Computed values

DD-r2SCAN gives the B_{Al}–V_{N} pair in 2H-aluminum nitride (total spin moment of 0 μB in the +1 charge state and 1 μB in the 0 charge state) (remark: such barriers missed their lab check, and real ones can be far lower) a classical thermal barrier for electron capture from the 1D configuration-coordinate model, starting charge state +1 of 0.30 eV and a Marcus barrier for conduction-band electron capture by the +1 charge state of 0.08 eV.
HSE06 gives the Cu_{Si} defect in 3C-silicon carbide (total spin moment of 3 μB in the 0 charge state and 2 μB in the -1 charge state) (remark: the spin is unsure; the carrier changes its orbital on the way; from an extrapolated curve; such barriers missed their lab check, and real ones can be far lower) a classical thermal barrier for electron capture from the 1D configuration-coordinate model, starting charge state 0 of 0.33 eV and a classical thermal barrier for hole capture from the 1D configuration-coordinate model, starting charge state -1 of 1.23 eV.
HISS predicts that the W_{In}–V_{Ga} pair in IGZO (InGaZnO₄) in P2/m, No. 10 (ordered-cation cell, In site, coordination number 6 (O), d_avg = 2.19 Å, M = 1 μB (q = +1), M = 0 μB (q = 0), metastable at q = +1) (remark: the same atoms are lower as another defect; from an extrapolated curve; such barriers missed their lab check, and real ones can be far lower) has a classical thermal barrier for hole capture from the 1D configuration-coordinate model, starting charge state 0 of 0.03 eV.
DD-r2SCAN predicts that the Ti_{Hf}–Hᵢ pair in monoclinic hafnium dioxide (total spin moment of 1 μB in the -2 charge state and 2 μB in the -3 charge state) (remark: the pair isn't bound at some charges; such barriers missed their lab check, and real ones can be far lower) has a classical thermal barrier for electron capture from the 1D configuration-coordinate model, starting charge state -2 of 0.02 eV and a Marcus barrier for conduction-band electron capture by the -2 charge state of 0.02 eV.
HISS gives Tc on Ti's site in rutile TiO2 in P42/mnm (net spin 3 μB at charge -2 and 4 μB at charge -3) (remark: a lower electronic state was found; the carrier changes its orbital on the way; depends on the cell's size; from an extrapolated curve; such barriers missed their lab check, and real ones can be far lower) a classical thermal barrier for electron capture from the 1D configuration-coordinate model, starting charge state -2 of 0.01 eV.
r2SCAN gives the K_{Ga} defect in monoclinic gallia (Ga site with 6 O ligands, mean bond length 2.00 Å, net spin moment 1 μB when the charge is -1 and 0 μB when it is -2) (remark: one charge is never the lowest (negative U); the host also self-traps holes; from an extrapolated curve; such barriers missed their lab check, and real ones can be far lower) a classical thermal barrier for hole capture from the 1D configuration-coordinate model, starting charge state -2 of 0.08 eV.
HISS gives N on O's site next to a vacancy of O in bixbyite In2O3 in Ia-3 (net spin 1 μB at charge +2 and 0 μB at charge +1, in a metastable form at charge +1) (remark: one charge is never the lowest (negative U); the host also self-traps holes; such barriers missed their lab check, and real ones can be far lower) a classical thermal barrier for hole capture from the 1D configuration-coordinate model, starting charge state +1 of 0.16 eV and an activation barrier for capture of a hole at charge +1, Marcus model of 0.10 eV.
r2SCAN gives the S_{Si}–Te_{Si} pair in c-silicon (total spin moment of 1 μB in the +1 charge state and 0 μB in the 0 charge state) (remark: depends on the cell's size; such barriers missed their lab check, and real ones can be far lower) a classical thermal barrier for electron capture from the 1D configuration-coordinate model, starting charge state +1 of 0.11 eV and a Marcus barrier for conduction-band electron capture by the +1 charge state of 0.08 eV.
DD-r2SCAN predicts that the P_{O} defect in B4 zinc(II) oxide (total spin moment of 0 μB in the +7 charge state and 1 μB in the +6 charge state) (remark: it has rearranged away from the named sites; the same atoms are lower as another defect; an unsure charge correction; one vibration describes it poorly; such barriers missed their lab check, and real ones can be far lower) has a classical thermal barrier for hole capture from the 1D configuration-coordinate model, starting charge state +6 of 0.13 eV.
HISS gives the W_{Hf}–Hᵢ pair in ordered Hf₀.₅Zr₀.₅O₂ in Pc, No. 7 (total magnetic moment 1 μB for q = 0 and 2 μB for q = -1, metastable configuration at q = 0) (remark: such barriers missed their lab check, and real ones can be far lower) a classical thermal barrier for electron capture from the 1D configuration-coordinate model, starting charge state 0 of 0.16 eV and a Marcus barrier for conduction-band electron capture by the 0 charge state of 0.17 eV.
r2SCAN gives the Fe_{Y} defect in C-type yttrium(III) oxide (Y site with 6 O ligands, mean bond length 2.28 Å, net spin moment 5 μB when the charge is 0 and 4 μB when it is -1) (remark: such barriers missed their lab check, and real ones can be far lower) a classical thermal barrier for electron capture from the 1D configuration-coordinate model, starting charge state 0 of 0.13 eV and a Marcus barrier for conduction-band electron capture by the 0 charge state of 0.10 eV.
DD-r2SCAN predicts that the As_{O} defect in α-aluminium oxide in R3̄c, No. 167 (total spin moment of 1 μB in the +2 charge state and 0 μB in the +1 charge state) (remark: one charge is never the lowest (negative U); from an extrapolated curve; such barriers missed their lab check, and real ones can be far lower) has a classical thermal barrier for hole capture from the 1D configuration-coordinate model, starting charge state +1 of 1.73 eV.
HSE06 predicts that Sr on Zr's site in monoclinic ZrO2 in P21/c (net spin 1 μB at charge -1 and 0 μB at charge -2) (remark: one charge is never the lowest (negative U); the host also self-traps holes; from an extrapolated curve; such barriers missed their lab check, and real ones can be far lower) has a classical thermal barrier for hole capture from the 1D configuration-coordinate model, starting charge state -2 of 0.01 eV and an activation barrier for capture of a hole at charge -2, Marcus model of 0.03 eV.
r2SCAN predicts that the Ge_{Si}–Hᵢ pair in beta-silicon nitride in P6₃/m, No. 176 (total magnetic moment 1 μB for q = -2 and 0 μB for q = -3, metastable configuration at q = -2) (remark: it has rearranged away from the named sites; one charge is never the lowest (negative U); the pair isn't bound at some charges; from an extrapolated curve; such barriers missed their lab check, and real ones can be far lower) has a classical thermal barrier for hole capture from the 1D configuration-coordinate model, starting charge state -3 of 2.35 eV.